{"formula": "amorphous InGaZnO4", "case": "O atom (neighbours Ga at 1.91 Å (which has 3 O), Zn at 2.02 Å (4 O), Zn at 2.07 Å (4 O), Zn at 2.08 Å (4 O); 2.74 Å from the defect) at an O vacancy (charge 0; the missing O was bonded to 2 Ga and 1 Zn; nearest metals Ga at 1.4 Å, Ga at 1.5 Å, Zn at 2.8 Å, In at 2.9 Å and In at 3.4 Å)", "xc": "LAK on r2SCAN geometries", "remark": "such values missed their lab check; a learned potential made the glass; includes a lasting rearrangement of the glass", "quadrupole coupling C_Q of ¹⁷O [MHz]": -3.00, "field-gradient asymmetry η": 0.70}